Computed values

Au8Al (I4/mmm), (1 0 1)-oriented surface, 3.6 Å thick by HSEsol (remark: doubtful) => work function 5.18 eV
CaTi2Ir2 (I4/mmm), (1 0 0)-oriented surface, 4.2 Å thick by r²SCAN => work function 3.28 eV
Mg5La6Ag (Cmmm), (0 1 0)-oriented surface, 16.5 Å thick by HSE => work function 3.11 eV
BaMgAu (P4/nmm), (1 0 1)-oriented surface, 15.9 Å thick by r²SCAN => work function 3.25 eV